1. Sc3FeRh2 (P4/mmm): HSE03 calculated band gap 0.00 eV
2. MoRh2Zn (P4/mmm): AM05 volume 13.7 Å³/atom
3. NaLiAu2Pb2Te4 (P2): PET-OMat-S (machine-learned potential) volume 31.6 Å³/atom
4. Ga2AlN2Sb (Cm): DFT (PBEsol) density of states within about 0.2 eV of the Fermi level 0.214 states/eV per atom
5. Cs2AuCl (R-3m): vdW-DF2 (remark: without LO-TO splitting) top optical phonon 114 cm-1
6. HgZn2Te3 (P3m1), +1.2% shear strain between [1-100] and [11-20]: PET-OMAD-S (machine-learned potential) energy relative to the unstrained cell 0.259 meV/atom, shear stress 0.234 GPa
7. Y3AsSe2 (C2/m): DFT (r2SCAN) lattice constant a 7.087 Å, lattice constant b 4.092 Å, lattice constant c 10.01 Å, density 5.714 g/cm³, mean distance to the nearest neighbour 2.869 Å, mean distance from As to its 6 nearest neighbours 2.850 Å
8. BaScAgSe3 (Cmcm): DFT (PBEsol) mean electron mass 0.77 m_e
9. LiYAuIn (F-43m): DFT (PBEsol) lowest optical phonon at the zone centre (negative if imaginary) 117.2 cm⁻¹, mean lattice thermal conductivity at 300 K 3.529 W/(m K), mean lattice thermal conductivity at 300 K with a single isotope of each element 3.551 W/(m K)
10. Sr2Cu2MgO2Se2 (I4/mmm): DFT (r2SCAN) energy of formation -1.87 eV/atom
11. HfZrSe2Te2 (C2/m), -2.4% biaxial strain in the (100) plane: r²SCAN+D3(BJ) lowest optical phonon at the zone centre (negative if imaginary) 65.84 cm⁻¹
12. BeZnS2 (Pmn21): PET-OMAD-S (machine-learned potential) shear modulus (Hill average) 45.88 GPa, Young's modulus (Hill average) 116.2 GPa, Poisson's ratio (Hill average) 0.267, longitudinal speed of sound in a polycrystal 6.436 km/s, transverse speed of sound in a polycrystal 3.631 km/s, elastic Debye temperature 472.1 K
13. Mg2HgZn2O5 (R3m): DFT (PBEsol) energy of formation -1.66 eV/atom
14. Sc3CuO6 (P-1), +3% biaxial strain in the (010) plane, other dimensions held: hybrid DFT (HSE06) calculated smallest direct gap 2.260 eV
15. Mg3SnS2Te2 (P3m1), at 6 GPa: DFT (PBEsol) lowest optical phonon at the zone centre (negative if imaginary) -50.47 cm⁻¹
16. Zn2SnS4 (I-4), on the lattice of Zn2SnSe4: hybrid DFT (HSE06) calculated smallest direct gap 2.292 eV
17. LaRhH6 (R-3m): DFT (r2SCAN) mean electron mass 0.58 m_e
18. Co2Ga2Ge (P-3m1): hybrid DFT (HSE06) volume 13.2 Å³/atom
19. Ca3Pd6Sn2Pb (C2/m): hybrid DFT (HSE06) volume 21.5 Å³/atom
20. Ti3NbCo4Ni2Al2 (Cm): DFT (PBEsol) volume 12.7 Å³/atom
21. PbCdSSe (P63mc): PET-OMat-S (machine-learned potential) energy of formation -0.49 eV/atom
22. TiSi3C4 (Pmm2), +1% biaxial strain in the (001) plane: SevenNet-l3i5 (machine-learned potential) volume 11.1 Å³/atom
23. CaO2 (Cmcm): DFT (PBEsol) (remark: without LO-TO splitting) top optical phonon 898 cm-1
24. Cd4HgSSe4 (R3m): WC (remark: doubtful: it includes the strain energy of another functional's geometry) energy of formation -0.48 eV/atom